Simulation summary

## ScAlGe (P4/nmm), (1 0 0) surface plane, 15.4 Å thick layer
BEEF-vdW results
density of states within about 0.2 eV of the Fermi energy: 0.575 states/eV per atom

## In6N2P3As (Cm), point defect V_{In}[0] (site 2 of 4), 36-atom supercell
HSE06 results
remark: doubtful
total spin moment per cell: 0.500 μ_B
maximum atom-resolved spin moment: 0.043 μ_B

## MgCu2V2O8 (C2/m), F substituting for O (next to 2 Cu and 1 V), 1 in 16
PBEsol results
remark: not the ground state
density of states within about 0.4 eV of the Fermi energy: 0.235 states/eV per atom
spin polarisation near the Fermi level: -56.70 %
total spin moment per cell: 2.96 μ_B
maximum atom-resolved spin moment: 0.507 μ_B

## LaAgAsF, film with its surfaces parallel to the (100) planes, ca. 8 Å thick, in the ordered crystal's own setting
PBEsol+D3(BJ) results
work function φ: 3.68 eV

## CsK2Au3Sb2 (R-3m), Ba substituting for Cs, 1 in 4
PBEsol results
remark: doubtful
energy of substitution: -0.27 eV

## BaCaC2O6 (P21/m), point defect S_{O} (site 4 of 4), substitution level 1/24
r²SCAN+D4 results
calculated largest energy gap near the Fermi level: 4.692 eV
calculated energy of the lowest unoccupied state relative to the highest occupied state: 4.692 eV

## HgSn3SbP (P21/m)
PBEsol results
lattice parameter along the a axis: 7.201 Å
lattice parameter b: 3.943 Å
c lattice constant: 11.41 Å
density ρ: 7.454 g/cm3
mean nearest-neighbour (NN) spacing: 2.803 Å
β (conventional cell): 102.6 deg

## Ta3CuAu2Zn6 (Cmmm)
HSE06 results
volume per atom: 15.5 A^3/atom

## Sc5Co4Sn (P4/mmm), (1 1 0) surface plane, 6.5 Å thick layer
HSE06 results
remark: doubtful
spin polarisation near the Fermi level: -9.59 %
maximum atom-resolved spin moment: 1.639 μ_B

## Mg3MnN3 (Cmcm), point defect P_{N} (6-fold site), substitution level 1/12
PBEsol results
remark: doubtful: it relaxed to a cell whose proportions differ from the given one's by over 8%
total spin moment per cell: 0.000 μ_B
maximum atom-resolved spin moment: 1.527 μ_B

## HfWSi (Pnma)
r2SCAN results
lattice parameter along the a axis: 6.902 Å
lattice parameter b: 3.503 Å
c lattice constant: 8.149 Å
density ρ: 13.16 g/cm3
mean nearest-neighbour (NN) spacing: 2.579 Å
shortest interatomic distance: 2.514 Å

## CsRbH2Br4 (I422)
HSE06+BSE results
n(589 nm) with excitonic effects: 1.863

## dialuminum trisulfide, point defect Zn_{Al} (6-fold site) in a sheet, substitution level 1/8
r²SCAN+rVV10 results
remark: doubtful
EA: 6.72 eV

## Ti5NbIr6 (Immm), neutral Ti vacancy (next to 8 Ir, 2 Nb and 2 Ti), 24-atom cell
PBEsol results
density of states within about 0.4 eV of the Fermi energy: 0.698 states/eV per atom

## ZrWMo2S8 (P3m1), neutral Mo vacancy (site 1 of 2), 36-atom cell, from the pure elements
HSE06 results
remark: doubtful: it includes the strain energy of another functional's geometry
formation energy: 6.50 eV

## Bi2Se2Te, S substituting for Se (3-fold site) in a sheet, 25% S
HSE06 results
remark: doubtful
ionisation energy: 5.82 eV

## K3NiO2 (P42/mnm), (100) surface, 12.0 Å film
HSE06 results
remark: doubtful: it includes the strain energy of another functional's geometry
specific surface energy: 0.56 J/m2

## Ag2La4HgSn (Pmmm), point defect As_{Sn}, substitution level 1/4
PBEsol results
density of states within about 0.4 eV of the Fermi energy: 0.945 states/eV per atom

## Mo2BC (Cmcm), (001) surface, 9.1 Å film
HSE06 results
density of states within about 0.2 eV of the Fermi energy: 0.346 states/eV per atom

## NbRhAu (I4mm), (110) surface, 7.1 Å film
r2SCAN results
specific surface energy: 1.63 J/m2

## Co7Ni2Cu (P3m1)
PBEsol results
lattice parameter along the a axis: 2.460 Å
c lattice constant: 20.02 Å

## Se2Cl (C2/m), point defect Te_{Se} (3-fold site), substitution level 1/24
r²SCAN+D3(BJ) results
lattice parameter along the a axis: 12.64 Å
lattice parameter b: 3.589 Å
c lattice constant: 7.632 Å
average distance from the impurity site to the 3 nearest atoms: 2.628 Å
lattice volume change on a per-atom basis: 1.079 %

## ZnMoN2 (P63mc)
HSEsol results
calculated minimum direct energy gap: 2.027 eV

## CdI2-type hafnium(IV) telluride, point defect Ca_{Hf}, substitution level 1/9
rVV10 results
energy of substitution: -0.26 eV

## trirutile-type magnesium ditantalate, point defect As_{O} (site 2 of 2), substitution level 1/24
r2SCAN results
lattice parameter along the a axis: 4.789 Å
c lattice constant: 9.333 Å
average distance from the impurity site to the 3 nearest atoms: 2.444 Å
lattice volume change on a per-atom basis: 4.298 %

## InGaSeTe (P63mc)
r²SCAN+rVV10 results
reciprocal of the direction-averaged inverse hole effective mass: 0.226 m0

## Ir2ZnAl (Fm-3m), (1 1 0) surface plane, 6.3 Å thick layer
HISS+SOC results
remark: doubtful
density of states within about 0.2 eV of the Fermi energy: 0.340 states/eV per atom

## ordered Cd0.5Hg0.5Te, film with its surfaces parallel to the (001) planes, ca. 12 Å thick, in the ordered crystal's own setting
TASK results
EA: 3.22 eV

## BiSF (P63mc), (11-20) surface plane, 6.0 Å thick layer
N12 results
calculated bandgap: 2.35 eV

## Ta2RuN3 (P-62m), (10-10) surface plane, 17.7 Å thick layer
PBEsol results
work function φ: 4.74 eV

## ZrCrB (P4/nmm)
SevenNet-0 (machine-learned potential) results
bulk modulus: 113 GPa

## VCr (Imma), (1 1 0) surface plane, 9.4 Å thick layer
r2SCAN results
work function φ: 4.01 eV